{"formula": "B2 ScZn", "sg": "Pm-3m", "case": "elements: metals", "xc": "DFT-r2SCAN", "lowest antisite pair formation energy [eV]": 2.12}
{"formula": "Sc17Ir6AsO36", "sg": "P1", "xc": "r2SCANh", "computed electronic band gap [eV]": 3.3}
{"formula": "CsAg", "sg": "R-3m, No. 166", "xc": "r2SCAN+rVV10", "magnetic moment per atom [μB/atom]": 0.0}
{"formula": "Ba5Cr5O14", "sg": "P-3m1, No. 164", "xc": "DFT-r2SCAN", "magnetic moment per atom [μB/atom]": 0.0}